(H3O)K3(HSO4)4 (space group P1); G₀W₀@r²SCAN, before the exciton; calculated fundamental gap from G0W0 without electron–hole interaction 9.73 eV
CaK2O12P4 (space group I-4, tetragonal); G₀W₀@r²SCAN, before the exciton; calculated fundamental gap from G0W0 without electron–hole interaction 9.51 eV
potassium magnesium chloride (space group Pm-3m, cubic); G₀W₀@r²SCAN, before the exciton; calculated fundamental gap from G0W0 without electron–hole interaction 7.94 eV
LiGaSi2O6 (space group P21/c); G₀W₀@r²SCAN, before the exciton; calculated fundamental gap from G0W0 without electron–hole interaction 8.03 eV
potassium metaphosphate (space group P2_12_12_1, orthorhombic); G₀W₀@r²SCAN, before the exciton; calculated fundamental gap from G0W0 without electron–hole interaction 8.93 eV
Cs3O3PSe (space group P2_1/m, monoclinic); G₀W₀@r²SCAN, before the exciton; calculated fundamental gap from G0W0 without electron–hole interaction 5.77 eV
YScCl6 (space group R3); G₀W₀@r²SCAN, before the exciton; calculated fundamental gap from G0W0 without electron–hole interaction 7.12 eV
BaBiIO2 (space group Cmcm, orthorhombic); G₀W₀@r²SCAN, before the exciton; calculated fundamental gap from G0W0 without electron–hole interaction 4.50 eV